First-principles data

HSE06 gives the (100) surface of CsRbBi2S4 (space group C2) (7.8 Å film) (remark: doubtful: it includes the strain energy of another functional's geometry) a surface energy σ of 0.2 J/m².
SOGGA predicts that Pt<sub>2</sub>CuAl(100) surface (space group I4/mmm, no. 139) (d<sub>slab</sub> = 4.0 Å) has an average DOS within approximately ±0.2 eV of the Fermi level of 0.420 states/eV per atom.
r²SCAN+SOC predicts that BaCa<sub>2</sub>Au<sub>2</sub> (space group I4/mmm, no. 139) has an average DOS within approximately ±0.2 eV of the Fermi level of 0.592 states/eV per atom.
HSE06 gives Cd<sub>7</sub>STe<sub>6</sub> (space group R3m, no. 160) a theoretical maximum gap around the Fermi energy of 1.176 eV and a theoretical highest occupied to lowest unoccupied eigenvalue gap of 1.176 eV.